The reaction Si-O + HCl → Si-Cl + H-O of one molecule with one Si-O bond in borophosphosilicate glass (Si28B6P4O75, B:P:Si = 3:2:14) (mean over 3 typical bonds) was studied in PBE0-D3(BJ) on r²SCAN+rVV10 geometries (remark: the same calculation in r2SCAN+rVV10 missed its lab check on reaction energies; the glass is a bond-switching model; at some sites the attacked bond doesn't fully break), where its reaction energy ΔE referenced to the isolated molecule and the bare glass, negative if favorable equals 1.15 eV.
the reaction Ti(C6H6)2* → Ti(cyclo[CCHCHCHCHCH])(C6H6)* + H* on Si/Ti-terminated C54-TiSi2(131) (axes a < b < c) was studied in RPBE//rev-vdW-DF2 (remark: this method puts whole depositions too far uphill), where its ΔE of reaction with adsorbates at infinite separation equals -0.92 eV.
The ligand transfer F* + AlCl(CH3)2 → Cl* + AlF(CH3)2, which hands Cl to a top La atom (originally bonded to 9 F; already with 1 Cl in place of as many F) on LaF3 (0001) surface (1.33 nm² cell) was studied in RPBE//r²SCAN+rVV10 (remark: not checked against measurements; other bonds change too; the ligand ends on another atom), where its ΔE (most strongly bound state found → separated products) equals 0.73 eV.
The etch step *TaCl2 + *Cl → TaCl3(g) (the Ta is an adatom, and takes Cl from the terrace) on Ta(110) whose terrace holds 3.3 Cl atoms per nm² (1.23 nm² cell) was studied in r²SCAN+rVV10 (remark: not checked against measurements), where its ΔE_rxn with the product adsorbed in its lowest-energy form found equals 0.29 eV.
Si3H8* → SiH3SiH2SiH2* + H* on the Si-terminated Mo3Si(110) surface with 3.7 N(CH3)2/nm² preadsorbed (1.35 nm² cell) was studied in r²SCAN+rVV10//rev-vdW-DF2 (remark: not checked against measurements; the layer rearranges into a higher form than its reference, and a lower one may exist; an adsorbate has partly split; the search may have missed a lower arrangement of the layer), where its ΔE of reaction with adsorbates at infinite separation equals -0.36 eV.
Within HSE06-D3(BJ)//r²SCAN+rVV10 with a ωB97M-V cluster correction, the etch step (*O)SnF3 + H2O(g) → *OH + SnF3(OH)(g) (H2O breaking the last Sn-O back bond; once the site has reacted with 2 HF; Sn in place of the reacting Si atom; the site also has a dative bond to *OH) on α-cristobalite SiO2(101) with 4.9 single silanols per nm² (1.63 nm² cell) (remark: not checked against measurements; other bonds change too) is found to have an energy of the separated products relative to the separated reactants of 1.47 eV and a final-state energy relative to the separated reactants (products still adsorbed) of -0.27 eV.
Within optB88-vdW//rev-vdW-DF2, the decomposition of surface-bound CHCCHCHC to surface-bound CCHCHC and CH on aluminum-terminated Ni2Al3(10-11) (remark: not checked against measurements) is found to have a ΔE of reaction with adsorbates at infinite separation of -0.58 eV.
Within optB88-vdW//rev-vdW-DF2, CCH2CH2CCCHCHC(a) → CCH2CH2C(a) + CCHCHC(a) on nitrogen-precovered iridium (111) at 3.9 N nm⁻² (1.03 nm² cell) (remark: not checked against measurements) is found to have a ΔE of reaction with adsorbates at infinite separation of 0.28 eV.
the reaction Al(C2H5)(hfac)* → Al(C2H5)* + hfac* on Al/Cu-terminated η2-CuAl(001) (axes b < c < a) (hfac: hexafluoroacetylacetonate) was studied in RPBE//rev-vdW-DF2 (remark: this method puts whole depositions too far uphill), where its ΔE of reaction with adsorbates at infinite separation equals 0.83 eV.
The etch step (*N)(*O)2Si(NH2) + HF(g) + NH3(g) → (*N)(*O)2SiF + NH3(g) + NH3(g) (HF replacing NH2, with NH3 as the proton's relay) on NH2/OH/NH-terminated a-Si2N2O (1.7, 3.4 and 3.4 groups/nm², respectively) (at the Si that starts bonded to O at 1.63, O at 1.64, N at 1.71 and N at 1.72 Å, whose 1.71 Å bond breaks, 1.18 nm² cell) was studied in HSE06-D3(BJ)//r²SCAN+rVV10 (remark: not checked against measurements; its edge-sharing tetrahedra may be unusually reactive; one patch of a glass that a learned potential made; one site of one small amorphous model; the surface is metastable, as it has a lower form), where its energy of the separated products relative to the separated reactants equals -0.82 eV, its final-state energy relative to the separated reactants (products still adsorbed) equals -2.14 eV and its desorption energy E_des of both gas-phase products equals 1.32 eV.
Within optB88-vdW//rev-vdW-DF2, the reaction MoCp2* → Mo(Cp)* + (Cp)* on Mo/Si-terminated tetragonal MoSi2(110) (remark: this method puts whole depositions too far uphill) is found to have a ΔE of reaction with adsorbates at infinite separation of 0.05 eV.
Within rev-vdW-DF2, SiH4(a) → SiH3(a) + H(a) on the Mo(321) surface with a preadsorbed iodine density of 6.3 atoms/nm² (1.11 nm² cell) (remark: not checked against measurements; an adsorbed state may be short-lived; it may split as it lands) is found to have a ΔE of reaction with adsorbates at infinite separation of -1.19 eV.
Within rev-vdW-DF2, the reaction CNH2* → CNH* + H* on Si/Ti-terminated Ti5Si3(0001) (remark: not checked against measurements; the program warned about an electronic state; an adsorbed atom has sunk below the surface) is found to have a ΔE of reaction with adsorbates at infinite separation of -1.72 eV.
Within PBE0-D3(BJ) on r²SCAN+rVV10 geometries, the reaction Si-N + HCl → Si-Cl + H-N of one molecule with one Si-N bond in Hf2Si2O5N2 with an amorphous structure (lowest found in a search over such bonds) (remark: the same calculation in r2SCAN+rVV10 missed its lab check on reaction energies; a learned potential made the glass; the search is unsure in glasses with a metal) is found to have a reaction energy ΔE referenced to the isolated molecule and the bare glass, negative if favorable of -1.29 eV.
the surface dissociation step CH2N(CH2)CH2CH2N* + * → CH2N(CH)CH2CH2N* + H* on Co/Si-terminated CoSi2(110) was studied in rev-vdW-DF2 (remark: not checked against measurements), where its ΔE of reaction with adsorbates at infinite separation equals 0.12 eV.
The etch step (*Si)GeF3 → *SiF + GeF2(g) (GeF2 leaving) on Si(111) with a monolayer of H (one on each outermost Si atom) (1.15 nm² cell) was studied in HSE06-D3(BJ)//r²SCAN+rVV10 with a ωB97M-V cluster correction (remark: r2SCAN+rVV10 missed its lab check on desorption), where its net energy change of the reaction ending in isolated products equals 0.26 eV.